Calculations on a Ge-for-Si substitution (Ge_Si) in pyrite-type SiN2 with the study of a defect (r²SCAN, against HSE06's band edges) yield a defect's formation energy in mid-gap, under the growth that favours it of 0.15 eV.

Calculations on Li at an interstitial site (Li_i) in tetragonal ordered Ge0.75Si0.25 (space group P-4m2) with the study of a defect (r²SCAN, against HSE06's band edges) yield a defect's formation energy in mid-gap, under the growth that favours it of 0.66 eV and an interstitial's formation energy in mid-gap, from its element of 0.06 eV.

Calculations on Br at an interstitial site (Br_i) in orthorhombic InSiAs (space group Imm2) with the study of a defect (r²SCAN+rVV10, against HSE06's band edges) yield a defect's formation energy in mid-gap, under the growth that favours it of 2.66 eV and an interstitial's formation energy in mid-gap, from its element of 1.49 eV.

With the study of a defect (r²SCAN+rVV10, against HSE06's band edges), we obtain for Mg on Al's site in Al2GeTe (space group I-42d) a defect's formation energy in mid-gap, under the growth that favours it of 1.12 eV.

With the study of a defect (r²SCAN, against HSE06's band edges), we obtain for Fe at an interstitial site (Fe_i) in orthorhombic In2WO6 (space group P2_12_12_1) a defect's formation energy in mid-gap, under the growth that favours it of -1.05 eV and an interstitial's formation energy in mid-gap, from its element of -1.84 eV.

Calculations on a Pt-for-Al substitution (Pt_Al) in cubic ordered In0.75Al0.25As (space group P-43m) with the study of a defect (r²SCAN+rVV10, against HSE06's band edges) yield a defect's formation energy in mid-gap, under the growth that favours it of 2.70 eV.

Calculations on an In-for-Ti substitution (In_Ti) in orthorhombic Pb3ZrTi2O9 (space group Pmm2) with the study of a defect (r²SCAN, against HSE06's band edges) yield a defect's formation energy in mid-gap, under the growth that favours it of -0.07 eV.

Calculations on Cu at an interstitial site (Cu_i) in tetragonal ordered MgSe0.5S0.5 (space group P-4m2) with the study of a defect (r²SCAN, against HSE06's band edges, with one trapped carrier's self-interaction removed) yield a defect's formation energy in mid-gap, under the growth that favours it of 0.86 eV and an interstitial's formation energy in mid-gap, from its element of 0.86 eV.

With the study of a defect (r²SCAN, against HSE06's band edges), we obtain for a Ni-for-B substitution (Ni_B) in tetragonal Mg3BN3 (space group P4/mmm) a defect's formation energy in mid-gap, under the growth that favours it of 1.26 eV and a defect's formation energy in mid-gap on its cheapest site, under the growth that favours it of 1.26 eV.

With the study of a defect (r²SCAN, against HSE06's band edges), we obtain for Zn at an interstitial site (Zn_i) in eulytine (Bi4Si3O12) a defect's formation energy in mid-gap, under the growth that favours it of 2.11 eV and an interstitial's formation energy in mid-gap, from its element of 1.09 eV.

With the study of a defect (r²SCAN+rVV10, against HSE06's band edges, with one trapped carrier's self-interaction removed), we obtain for a B-for-S substitution (B_S) in orthorhombic KSO2Br (space group Pmmn) a defect's formation energy in mid-gap, under the growth that favours it of 1.92 eV.

With the study of a defect (r²SCAN, against HSE06's band edges), we obtain for Co at an interstitial site (Co_i) in wurtzite SiC a defect's formation energy in mid-gap, under the growth that favours it of 5.16 eV and an interstitial's formation energy in mid-gap, from its element of 4.79 eV.

With the study of a defect (r²SCAN, against HSE06's band edges), we obtain for an In-for-Sn substitution (In_Sn) in rhombohedral La3SnO6 (space group R-3) a defect's formation energy in mid-gap, under the growth that favours it of -0.93 eV.

Calculations on Cu at an interstitial site (Cu_i) in orthorhombic Sr2GeO4 (space group Pna2_1) with the study of a defect (r²SCAN, against HSE06's band edges) yield a defect's formation energy in mid-gap, under the growth that favours it of 1.80 eV and a mid-gap cost of interstitial Cu from its element of 1.80 eV.

Calculations on a Mn-for-Si substitution (Mn_Si) in orthorhombic Ag2SiSe3 (space group Cmc2_1) with the study of a defect (r²SCAN+rVV10, against HSE06's band edges) yield a defect's formation energy in mid-gap, under the growth that favours it of 0.45 eV.

With the study of a defect (r²SCAN, against HSE06's band edges), we obtain for O at an interstitial site (O_i) in InSb-I a defect's formation energy in mid-gap, under the growth that favours it of 1.37 eV and an interstitial's formation energy in mid-gap, from its element of -1.38 eV.

Calculations on Ag at an interstitial site (Ag_i) in trigonal BaBi2O6 (space group P-31m) with the study of a defect (r²SCAN, against HSE06's band edges) yield a defect's formation energy in mid-gap, under the growth that favours it of -0.41 eV and an interstitial's formation energy in mid-gap, from its element of -0.61 eV.

With the study of a defect (r²SCAN, against HSE06's band edges), we obtain for Bi on Ti's site in Zr3TiO8 (space group I-42m) a defect's formation energy in mid-gap, under the growth that favours it of 1.73 eV.

With the study of a defect (r²SCAN, against HSE06's band edges), we obtain for H at an interstitial site (H_i) in monoclinic ordered CuInSe0.5S1.5 (space group C2) a defect's formation energy in mid-gap, under the growth that favours it of 1.38 eV.

With the study of a defect (r²SCAN, against HSE06's band edges), we obtain for Br at an interstitial site (Br_i) in triclinic BiTaO4 (space group P-1) a defect's formation energy in mid-gap, under the growth that favours it of 4.09 eV and an interstitial's formation energy in mid-gap, from its element of 3.01 eV.

Calculations on a N-for-Ge substitution (N_Ge) in cubic In4GeS4 (space group Pa-3) with the study of a defect (r²SCAN, against HSE06's band edges) yield a defect's formation energy in mid-gap, under the growth that favours it of 2.82 eV.

Calculations on a native Zn interstitial (Zn_i) in orthorhombic Zn2TiO4 (space group Imma) with the study of a defect (r²SCAN, against HSE06's band edges, with one trapped carrier's self-interaction removed) yield a defect's formation energy in mid-gap, under the growth that favours it of 0.15 eV and an interstitial's formation energy in mid-gap, from its element of 0.15 eV.

Calculations on interstitial Co in Cu2CdGeTe2Se2 (space group C2) with the study of a defect (r²SCAN+rVV10, against HSE06's band edges) yield a defect's formation energy in mid-gap, under the growth that favours it of 2.35 eV and an interstitial's formation energy in mid-gap, from its element of 1.75 eV.

Calculations on interstitial P in YAl2N3 (space group Cmc21) with the study of a defect (r²SCAN, against HSE06's band edges) yield a defect's formation energy in mid-gap, under the growth that favours it of 4.47 eV and an interstitial's formation energy in mid-gap, from its element of 3.58 eV.